orthorhombic Nb7B4C4 (No. 71) (crystal structure from r²SCAN, cell edges a, b, c in order of increasing length) was studied in LAK + Boltzmann transport with a constant mean free path (remark: the same calculation in r2SCAN missed its lab check; so anisotropic that a polycrystal's value can lie far from the mean), where its 1/(e·abs(mean RH)) at 295 K equals 1.15 ×10²² cm⁻³ and its Hall mobility at 295 K divided by the mean free path in nm equals 2.70 cm2/V·s.
Within hybrid DFT (HSE06), the F_O-La_Hf complex in m-hafnium oxide (charge -1, spin 1/2, on the O site with 3 Hf at a mean 2.08 Å, about C1 symmetry, nucleus: Hf with 7 O at 2.05 to 2.23 Å, 3.36 Å from the atom with the most spin) (remark: hardly checked against measurements for such a metal; this charge is never the stable one; the orbital term is left out, and may be large; the isotropic part lacks core polarization) is found to have a Hf-177 isotropic HFCC of 18.0 MHz and a ¹⁷⁷Hf anisotropic hyperfine parameter b (A∥ = a + 2b) of -0.90 MHz.
Within PBE0-D3(BJ)/SMD//B3LYP-D4, rupture of the Si–O linkage of Si(OSiH3)3-OSiH3 (a molecular model of SiO2) on attack by HF together with HCl in water (3 extra explicit H2O, [preassociated etchant] = 1 M, associative mechanism) (remark: this method missed its lab check; in ωB97M-V/SMD it lies below a neighboring minimum, so is no barrier from that side) is found to have a G_rel of the 2nd TS (H transfer, 25 °C, reference: reactants at infinite separation) of 66.7 kJ/mol.
The etch step (*Ge)GeCl3 + HF(g) → *GeH + GeCl3F(g) (HF breaking the last Ge-Ge back bond) on Ge(111), with one H on each top Ge atom (1.25 nm² cell) was studied in HSE06-D3(BJ)//r2SCAN+rVV10 (remark: not checked against measurements), where its energy of adsorption before reaction (negative = favourable) equals -0.23 eV, its reaction energy ΔEr (free reactants → free products) equals 0.82 eV, its E(adsorbed products) − E(separated reactants) equals 0.47 eV and its desorption energy of the gas-phase product equals 0.36 eV.
Within rev-vdW-DF2, CH3CHOH(ads) on CH2CHCH2-precovered Mo(110) with a CH2CHCH2 areal density of 2.7 × 10^14 cm⁻² (surface cell area 1.12 nm²) is found to have a d(O–H) in the adsorbate of 0.98 Å.
La on Al's site next to a vacancy of O in α-Al2O3 (R-3c) (net spin 1 μB at charge +1 and 0 μB at charge 0) was studied in DFT (r2SCAN) (remark: such values missed their lab check), where its structural relaxation energy of the q = +1 state from the atomic positions of the q = 0 state equals 1.41 eV, its Huang–Rhys factor S for relaxation in charge state +1 from the geometry of charge state 0 equals 27, its effective phonon frequency ħΩ for charge state +1 in the +1/0 configuration coordinate diagram equals 44 meV, its structural relaxation energy of the q = 0 state from the atomic positions of the q = +1 state equals 1.38 eV, its Huang–Rhys factor S for relaxation in charge state 0 from the geometry of charge state +1 equals 26 and its effective phonon frequency ħΩ for charge state 0 in the +1/0 configuration coordinate diagram equals 45 meV.
Within rev-vdW-DF2//r2SCAN+rVV10, the etch step (*NH)2(*O)Si(OH) + HF(g) + H2O(g) → (*NH)(*O)SiF(OH) + *NH2 + H2O(g) (HF breaking the Si-N back bond, with H2O as the proton's relay) on a-Si2N2O (1.7 NH2 nm⁻², 3.4 OH nm⁻², 3.4 NH nm⁻²) (cleavage of the 1.73 Å bond of the Si initially coordinated by O at 1.62 and 1.66 Å and N at 1.70 and 1.73 Å, cell area 1.18 nm²) (remark: not checked against measurements; one patch of a glass that a learned potential made; one site of one small amorphous model; the surface is metastable, as it has a lower form) is found to have an energy of co-adsorption of both molecules prior to reaction (exothermic negative) of -1.58 eV.
Mg on Ti's site next to interstitial H in tetragonal SrTiO3 (I4/mcm) (charge 0, spin 1/2, about C1 symmetry, nucleus: O with 1 Ti at 2.02 Å, 1 Mg at 2.05 Å and 3 Sr at 2.77 to 2.81 Å, with the most spin) was studied in DD-PBE0 on HSE06 geometries (remark: this charge is never the stable one; some of the distortion may be the host's own), where its isotropic ¹⁷O hyperfine constant A_iso equals -31.9 MHz, its ¹⁷O anisotropic hfi parameter (A∥ − a)/2 equals -103 MHz, its e²qQ/h for ¹⁷O equals -12.5 MHz and its Voronoi atomic spin population ρ equals 0.688 electrons.
Within hybrid DFT (HSE06), an O interstitial near where Al2O3 meets the (0001) face of GaN (3.8 Å into amorphous Al2O3 from interface 1 (Ga face, (0001), of GaN against Al2O3), bonded to 2 Al + 1 O at charge 0 and to 3 Al at charge -2) (remark: one site in one model; this method missed its lab check; includes rebonding) is found to have a 1D configuration coordinate offset ΔQ, charge states 0/-2 of 9.8 amu^½ Å.
Within ωB97X-D3(BJ), gaseous PtO(CH2CHCH2)2 (remark: a species has a lower, rearranged form) is found to have a μ of 5.27 D.
Within rev-vdW-DF2, gaseous Ba(C17H29)2(thf) (C17H29 has SMILES CC(C)(C)c1cc(C(C)(C)C)[c-](C(C)(C)C)c1) (from the crystal with space group P21/c, 4 formula units per primitive cell) is found to have a μ of 6.33 D, a ⟨Ba–O⟩ of 2.781 Å and a ⟨Ba–C⟩ of 3.013 Å.
Within PBEsol on HSE06 geometries, the Li_Al-Y_Al complex in aluminum nitride (spin-1/2 center with charge -1, near-Cs symmetry) is found to have a total aluminum spin population of 0.03 electrons, a total lithium spin population of 0.02 electrons, a total nitrogen spin population of 0.94 electrons and a total yttrium spin population of 0.02 electrons.
SiH4* dissociation to SiH3* + H* over Si-terminated HfSi(210) (lattice constants b < c < a) was studied in optB88-vdW//rev-vdW-DF2 (remark: the same calculation in rev-vdW-DF2 missed its lab check), where its activation barrier relative to the adsorbed reactant equals 0.22 eV and its Ea,app (from the gas-phase reactant) equals -0.92 eV.
A Si atom (in C4H11NSi; bonded to H and N, and to O and Ir of the surface) of reacted SiH3(NEt2) (split into C4H11NSi (on Ir and O), OH (with O from the slab, with no bond to the surface) and H (on Ir)) on p(2×2)-O/Ir(111) (0.25 ML, fcc hollow) (coverage 0.98 × 10¹⁴ cm⁻²) was studied in PBEsol ΔSCF on r2SCAN+rVV10 geometries (remark: not checked against measurements; other products may be lower), where its core-level Si 2p3/2 binding-energy shift (relative to Si bonded to 3 H and N in gaseous SiH3(NEt2), after adding the adsorbate-free surface's work function) equals -0.60 eV.
Within binary-encounter-Bethe (BEB) theory on G0W0 levels//ωB97X-D3(BJ), gaseous SnHEt3 (name: triethylhydridotin) (remark: not checked against measurements) is found to have a position of the maximum in the electron ionisation cross-section of 68 eV.
Within r2SCAN with HSE06 band edges, a Si_i center in cubic Al3GaP4 (No. 215) (ordered alloy) (remark: a lower state may be missing; a charge may not be stable; a further charge may be stable) is found to have a lowest stable net charge of -1 e.
Within r2SCAN-D4//ωB97X-D3(BJ), the gas-phase reaction NbCl5 + HBr → NbBrCl4 + HCl (remark: the same calculation in ωB97M-V missed its lab check on transition metals' reaction enthalpies) is found to have an enthalpy of reaction at 298 K of 0.5 kJ/mol.
Within PBEsol on r2SCAN+rVV10 geometries, a polar o-phase (Pca21) ZrO2 (111) film with 6 layers of metal ions and vacuum on both sides (P ∥ c, 1×2 supercell of area 92 Å², 2 OH⁻/H⁺ adsorbate pairs on the +/− polar faces, 2 La on Zr sites plus 1 V_O, dopants in the first cation layer at the + face) (remark: the same calculation in r2SCAN+rVV10 missed its lab check) is found to have a segregation energy relative to the film center (negative if favorable) of -1.927 eV per La.
Within r2SCAN + Landauer transport, Ti at the Σ5 (001) twist grain boundary in fcc Al (substituting for Al, 1.25 solute atoms per nm²) (remark: this method missed its lab check on pure metals' clean boundaries; the solute changed the boundary's structure; may not be converged) is found to have a solute contribution to the specific grain boundary resistance of 0.13 fΩ m², a RA product of 0.411 fΩ m², a 1 − T̄ (T̄ = mean electron transmission probability) of 37.6 % and a Landauer G/A of 0.9141 ×10¹⁵ S/m².
Within PBEsol with a finer k-mesh on r2SCAN+rVV10 geometries, a shorted FeCAP made of (111)-oriented Pca21 HfO2 and Ru(0001) electrodes (6 cation planes thick, hcp Ru strained to fit the film, abrupt single-domain model, polarization counted from cubic fluorite, with 1/2 O added for each outermost cation at its top interface, polarized toward the top interface) (remark: the same calculation in HSE06 missed its lab check) is found to have an n-type SBH (polarization away from the interface) of 1.93 eV, an n-type SBH (polarization into the interface) of 2.43 eV, a hole injection barrier at the electrode from which the polarization points away of 2.50 eV and a p-type Schottky barrier with polarisation pointing towards the interface of 1.99 eV.
monoclinic HfO2, space group P21/c, with Ce substituted on 6.25% of the cation sublattice (epitaxially strained to the (001) plane of the polar phase at +3% biaxial strain, in its own lowest-energy orientation, single Hf30Ce2O64 SQS) was studied in r2SCAN+rVV10 (remark: not checked against measurements), where its ΔE vs. polar Pca21 film equals -95.1 meV per formula unit.
Within harmonic transition-state theory on optB88-vdW//rev-vdW-DF2, the decomposition of adsorbed Al(CH3CH(CH2)CH3)Cl2 to adsorbed AlCl2 and CH3CH(CH2)CH3 on aluminum-terminated Ni2Al3(10-11) (remark: the same calculation in rev-vdW-DF2 missed its lab check on barriers) is found to have a log10 kf(200 °C) in s⁻¹ of 1.3, a log10 kf(300 °C) in s⁻¹ of 3.3, a log10 kf(400 °C) in s⁻¹ of 4.7, a common logarithm of the rate constant of the back reaction in s⁻¹ per site, at 300 °C and unit coverages of 4.9 and a log10 of the reactive sticking coefficient at 300 °C of 0.0.
Within PBEsol (partly with r2SCAN force constants) + T-matrix and Boltzmann transport, a Bi_Ga center in gallium nitride (charge state +2, free-carrier scattering neglected, defect concentration 1 × 10²⁰ cm⁻³) (remark: the same calculation in r2SCAN missed its lab check on dopants that give free carriers; the defect's scattering is probably a little low; from a small supercell, whose images affect the defect strongly) is found to have a mean phonon-defect scattering rate at 1 THz (force-constant perturbation only) of 0.026 ns⁻¹, a mean phonon-defect scattering rate at 1.5 THz (force-constant perturbation only) of 0.16 ns⁻¹, a mean phonon-defect scattering rate at 2 THz (force-constant perturbation only) of 0.57 ns⁻¹, a mean phonon-defect scattering rate at 3 THz (force-constant perturbation only) of 4.3 ns⁻¹, a mean phonon-defect scattering rate at 4 THz (force-constant perturbation only) of 46 ns⁻¹ and a mean phonon-defect scattering rate at 6 THz (force-constant perturbation only) of 31 ns⁻¹.
the gas-phase dissociative electron attachment e⁻ + GeMe3(OMe) → GeMe3 + OCH3⁻ was studied in CCSD(T)//ωB97X-D3(BJ) (remark: not checked against measurements), where its minimum energy thermochemically required for the reaction at 0 K equals 2.60 eV.